{"formula": "RbAg2TlSe2", "sg": "C2/m", "xc": "mBEEF", "remark": "doubtful: it includes the strain energy of another functional's geometry", "E − E(P-3m1 order, 25% unlike pairs) [meV atom⁻¹]": 6.802}
{"formula": "SrCaO2", "sg": "P-3m1", "case": "ordered, space group P-3m1, 38% unlike pairs", "xc": "rigid-ion Morse (force field)", "E − E(P-3m1 order, 25% unlike pairs) [meV atom⁻¹]": 0.061}